First-principles data

At the r²SCAN ΔSCF on r²SCAN+rVV10 geometries level, a surface Zr atom (bonded to 6 O, and to O of the adsorbate; 1.3 Å below the adsorbate-free surface's top heavy atom) beside reacted SOCl2 (split into OS (on O and Zr), HCl (with H from the slab, on Zr) and Cl (on Zr)) on hydroxylated monoclinic ZrO2(-111), with 4.5 bridging OH per nm² (coverage 0.75 per nm²) (remark: its lab check passed, but had no case like this; its calibration, in a metal, may not carry over; other products may be lower; less sure for a transition metal in a compound) shows a core-level Zr 3d5/2 binding energy (from the vacuum level of the adsorbate-free surface, calibrated to one measured line) of 186.45 eV.